First-principles data

HSE06 hybrid DFT predicts that a C dangling bond (backed by three Si) with added H near the interface of SiO2 on the polar faces of 4H-SiC (model 4) (0.9 Å into the 4H-SiC from interface 2, the C face, (000-1), of 4H-SiC against SiO2) (remark: one site in one model; a lower structure may be missing; this method missed its lab check) has an E<sub>bind</sub>(H) w.r.t. H_i 7.2 Å into 4H-SiC, positive if bound, E<sub>F</sub> at VBM(4H-SiC) of 2.79 eV, a H binding energy, interstitial reference 7.2 Å into the 4H-SiC (positive = bound), E<sub>F</sub> at the 4H-SiC midgap of 4.36 eV and a H trapping energy relative to the H interstitial 7.2 Å into 4H-SiC (positive = bound), E<sub>F</sub> = E<sub>C</sub> of 4H-SiC of 1.83 eV.